Be2PH (R-3m, #166) by r2SCAN+rVV10 => formation energy from the elements -0.12 eV atom⁻¹
Os15PdSi16 (R3) by r2SCAN meta-GGA => formation energy from the elements -0.36 eV atom⁻¹
PbSe4 (P1, #1) by r2SCAN+rVV10 => formation energy from the elements -0.23 eV atom⁻¹
ThVO3 (Pnma, #62) by r2SCAN+U => formation energy from the elements -3.34 eV atom⁻¹
In4Ta4MoSe10 (P-3m1, #164) by rev-vdW-DF2 => formation energy from the elements -0.61 eV atom⁻¹
ScNbMoC3 (P3m1, #156) by DFT (PBEsol) => formation energy from the elements -0.47 eV atom⁻¹
FeW6O12 (R3, #146) by r2SCAN meta-GGA => formation energy from the elements -1.94 eV atom⁻¹
Fe8Co3Au (P4/nmm, #129) by r2SCAN meta-GGA => formation energy from the elements -0.11 eV atom⁻¹
Pt5Hf4GeS20 (C2/m, #12) by r2SCAN+rVV10 => formation energy from the elements -0.96 eV atom⁻¹
Ba4Pt5Cd (C2/m, #12) by r2SCAN meta-GGA => formation energy from the elements -0.80 eV atom⁻¹
VSbO4 (vanadium antimonate) (P21/m, #11) by r2SCAN+rVV10 => formation energy from the elements -2.09 eV atom⁻¹
Li2In3Ge3 (P3m1) by r2SCAN meta-GGA => formation energy from the elements -0.21 eV atom⁻¹
Cs2PdP2 (Cmcm, #63) by r2SCAN+rVV10 => formation energy from the elements -0.67 eV atom⁻¹
BeGeN2 (P-4m2) by r2SCAN+rVV10 => formation energy from the elements -0.83 eV atom⁻¹
Mg2Ni3O5 (P21/m) by r2SCAN+U => formation energy from the elements -1.94 eV atom⁻¹
CaSc2O4 (calcium scandate) (Pnma, #62) by r2SCAN meta-GGA => formation energy from the elements -3.69 eV atom⁻¹
YTiTaO6 (yttrium titanium tantalate) (P312, #149) by r2SCANh => formation energy from the elements -3.48 eV atom⁻¹
Rb2LiTaO4 (Cmc21) by r2SCANh => formation energy from the elements -2.50 eV atom⁻¹
Zn3As2S6 (I-43m) by r2SCAN meta-GGA => formation energy from the elements -0.58 eV atom⁻¹
PbBi6O12 (P1) by r2SCAN meta-GGA => formation energy from the elements -1.15 eV atom⁻¹
W5O12F2 (Cmmm, #65) by r2SCAN meta-GGA => formation energy from the elements -2.28 eV atom⁻¹
PdPb2Bi2 (P4/nmm, #129) by optB86b-vdW => formation energy from the elements -0.12 eV atom⁻¹
TaIr6InB (F-43m, #216) by r2SCAN meta-GGA => formation energy from the elements -0.41 eV atom⁻¹
SrCa(O2)2 (C2/m) by r2SCAN meta-GGA => formation energy from the elements -2.08 eV atom⁻¹